We ran PET-OMat-S (machine-learned potential) on SrPdNiGa5 (Imm2) and found that its bulk modulus is 69 GPa. We ran DFT-PBEsol on Y2Cu2O5 (C2/m) and found that its bulk modulus is 144 GPa. When Ir4Al (I4/m) is calculated with DFT-PBEsol, the bulk modulus is 318 GPa. When monoclinic La-Pd-Ni-Cu compound La2PdNiCu (P21/m, monoclinic) is calculated with DFT-PBEsol, the bulk modulus is 66 GPa. When tetragonal cesium zinc arsenide CsZnAs (P4/nmm, tetragonal) is calculated with PET-OMAD-S (machine-learned potential), the bulk modulus is 26 GPa. When cubic Zn-Cu compound ZnCu (Fd-3m, cubic) is calculated with DFT-PBEsol, the bulk modulus is 135 GPa. When ZnCu (Pm-3m) is measured, the bulk modulus is 116.2 GPa (298 K, adiabatic). When Pb2CdSe2Te (P-3m1) is calculated with MACE-MPA-0 (machine-learned potential), the bulk modulus is 46 GPa. We ran EAM (force field) on Ta10CuPd (P-1) and found that its bulk modulus is 166 GPa. We ran MACE-MPA-0 (machine-learned potential) on orthorhombic Zr6BiSb2O6 (Fmmm, orthorhombic) and found that its bulk modulus is 105 GPa. We ran PET-OMAD-S (machine-learned potential) on trigonal tantalum niobium carbide Ta2NbC3 (P-3m1, trigonal) and found that its bulk modulus is 295 GPa. When orthorhombic V-W compound V15W (Cmmm, orthorhombic) is calculated with DFT-PBEsol, the bulk modulus is 205 GPa. We ran DFT-PBEsol on tetragonal Y-Ru-Ni compound Y2RuNi (P4/mmm, tetragonal) and found that its bulk modulus is 108 GPa.